Computed values

[HSE] barium tetraborate (#18): calculated band gap = 8.77 eV
[HSE] Li2LuYFe2H12 (#216): calculated band gap = 3.99 eV
[GW (G₀W₀@r2SCAN)] ordered In0.5Al0.5Sb (#122), start: r²SCAN: calculated band gap = 1.40 eV
[r²SCAN] La2Zn3Al5 (#99), spin polarisation off: calculated band gap = 0.00 eV
[HSE] Pb5Cu2Se6 (Cm): calculated band gap = 1.01 eV
[DD-RSH-CAM with spin-orbit coupling] GaSi4As (#19): calculated band gap = 1.73 eV
[r²SCAN] NaW2SbO8 (P1): calculated band gap = 3.33 eV
[HSEsol] HgBe3Te4 (#5): calculated band gap = 2.42 eV
[HSEsol] thoreaulite (SnTa2O6): calculated band gap = 2.96 eV
[HSE] Li3Sr3La5O12 (#6): calculated band gap = 4.44 eV
[HSE06+D3] AgCu2PSe4 (#121): calculated band gap = 1.53 eV
[HSE] Sc2S3 (C2/m): calculated band gap = 1.71 eV; vs experiment: Sc2S3 (Fddd): band gap 2.8 eV
[r2SCAN+rVV10] Tl2SmCl5 (#62) (remark: 4f levels left out): calculated band gap = 3.77 eV
[HSE] PdGeO4 (Cmmm): calculated band gap = 0.83 eV
[HSE] CsSbTe4 (#15): calculated band gap = 0.95 eV
[r2SCAN+U] GdTiMoO6 (#33): calculated band gap = 1.11 eV